aragonite CaCO3 (Pnma) | Boltzmann equation in r2SCAN | ratio of coherence conductivity κc to total lattice thermal conductivity κL at 300 K (BTE with the r2SCAN functional): 20.41 % | max-to-min anisotropy ratio of the phonon thermal conductivity at 300 K from r²SCAN BTE calculations: 1.10 | lowest principal lattice thermal conductivity at 300 K from the phonon Boltzmann equation with r2SCAN force constants: 2.31 W/(m·K) | mean relative phonon linewidth at 300 K (BTE, r2SCAN): 5.09 % | mean phonon thermal conductivity at 300 K calculated with the r2SCAN functional: 2.45 W/(m·K); vs experimental value: thermal conductivity = 2.3 W/(m K) (aragonite, 298 K, average of literature measurements, mostly 20-35 C)
Hg2Cd3SeS4 (I-4m2) | AMSET (on HSE06's bands) | μn (photodiode): 336.0 cm² V⁻¹ s⁻¹ | photodiode hole mobility μh: 11.5 cm² V⁻¹ s⁻¹
MgTiN2 (I41/amd), (100) surface | DFT-r2SCAN | E_surf: 1.1 J/m^2
NaCd2InTe4 (I-42m) | DD-r2SCANH with spin-orbit coupling | DD-r2SCANH minimum direct gap minus fundamental gap: 0.00 eV
MgHf3N4 (I4/mmm), spin-orbit: if heavy | Eliashberg theory (on r2SCAN's linear response, with PBEsol's spin-orbit correction) | ξ_clean (r²SCAN, incl. spin-orbit coupling correction, if any): 208 nm | relative width of the superconducting gap distribution on the Fermi surface in r2SCAN, with any spin-orbit coupling correction: 28 % | electron–phonon coupling constant times mean square phonon energy (r2SCAN, including any spin–orbit correction): 953 meV²
Li2Ti3O6 (Fdd2) | r2SCAN+U | formation energy per atom: -3.0 eV atom⁻¹
Ca2LaTaO6 (Pc), (111) surface | DFT-r2SCAN | E_surf: 1.2 J/m^2
InAlS3 (P61) | DFT-HSE06 | κ_lat (a axis, 300 K, HSE06 BTE): 3.50 W/(m·K) | lattice contribution to the thermal conductivity along b at 300 K (Boltzmann transport, HSE06 hybrid functional): 3.50 W/(m·K) | c-axis κl at T = 300 K obtained by solving the BTE at the HSE06 level: 4.50 W/(m·K) | MFP below which phonons contribute 50% of κ_lat at 300 K (HSE06, BTE): 158.1 nm | average isotopically pure lattice thermal conductivity at 300 K (BTE, HSE06): 3.85 W/(m·K) | fractional four-phonon scattering rate Γ4/Γ_tot of heat-carrying phonons at 300 K from the HSE06 Boltzmann transport equation (BTE): 8.3 %
Zr3CdO (Pm-3m) | DFT-r2SCAN | width of the hyperbolic energy window: 0.00 eV | CIELAB chroma C*ab: 6 | perceptual lightness L*: 75.7 | CIE a*: 0.00 | b* color value (+ yellow, − blue): -6 | smallest principal value of ħω_p: 3.26 eV
Au2Cd3 (I4/mmm) | DFT-r2SCAN | majority-minus-minority spin polarisation of the current: 0.00 % | ħω_p (minimum over directions): 7.53 eV | free-carrier plasma frequency along the direction where it is highest: 8.51 eV | ρλ figure of merit: 10.4 10⁻¹⁶ Ω m² | resistivity times electron mean free path along the axis where the product is smallest: 9.9 10⁻¹⁶ Ω m² | resistivity–mean free path product along the least favorable axis: 11.8 10⁻¹⁶ Ω m²
AgCuHgSnS4 (I-4) | Boltzmann equation in r2SCAN | ratio of coherence conductivity κc to total lattice thermal conductivity κL at 300 K (BTE with the r2SCAN functional): 10.51 % | mode-averaged phonon linewidth normalized by frequency at 300 K with the r2SCAN meta-GGA: 4.0 %
ScZr3N4 (R-3m), spin-orbit: if heavy | DFT-r2SCAN | electrical resistivity due to phonon scattering at 300 K in the direction of highest conductivity (r²SCAN plus any spin-orbit coupling correction): 16.65 uOhm cm | ratio of worst-direction to best-direction resistivity in r2SCAN, after any SOC correction: 1.48 | phonon-limited resistivity at 77 K from the Ziman formula (r2SCAN, including any spin-orbit correction): 1.55 uOhm cm | temperature coefficient of the phonon-limited resistivity at 300 K (r2SCAN, with any spin-orbit correction): 0.438 % per K | Drude relaxation time at 300 K (r2SCAN, with any spin-orbit correction): 5.6 fs | Drude plasma energy at the r2SCAN level, with any correction for the spin-orbit interaction: 6.87 eV
Mg2Pt (I4/mcm) | DFT-r2SCAN | mean atomic volume: 19 A^3/atom
Mg2CoGa3 (Cmcm) | Meep, on r2SCAN | extinction ratio of the wire-grid polariser at a wavelength of 248 nm: 25.1 dB | transmission of the wire grid at 248 nm: 58 %
PtAu7 (Fm-3m), (211) surface | DFT-r2SCAN | E_surf: 1.1 J/m^2
Na2GeS3 (P21/c) | strained cells' stresses (r2SCAN+rVV10) | P-wave modulus (AMSET input): 41 GPa